Calculated properties

Within r2SCAN, Hf2Zr2Pb3B3 (P3m1) is found to have a volumetric mass density of 10.31 g/cm3, a formation energy with respect to competing phases of 150 meV/atom, an E<sub>coh</sub> of 5.62 eV/atom and an electronic DOS g(E<sub>F</sub>) of 0.41 per eV per atom.
Al2Cr3O12 (Pbcn) was studied in r2SCAN, where its volumetric mass density equals 3.47 g/cm3, its formation energy with respect to competing phases equals 25 meV/atom and its E<sub>coh</sub> equals 5.22 eV/atom.
ThI2Br2 (C2/m) was studied in r2SCAN+D4, where its volumetric mass density equals 5.27 g/cm3 and its formation energy with respect to competing phases equals 32 meV/atom.
niobium digermanide (NbGe<sub>2</sub>) (#63) was studied in r2SCAN, where its volumetric mass density equals 7.86 g/cm3, its formation energy with respect to competing phases equals 148 meV/atom, its E<sub>coh</sub> equals 4.90 eV/atom and its electronic DOS g(E<sub>F</sub>) equals 0.51 per eV per atom. In the lab, NbGe2 (CrSi2 type, P6222) shows a density of 8.295 g/cm³ (X-ray density).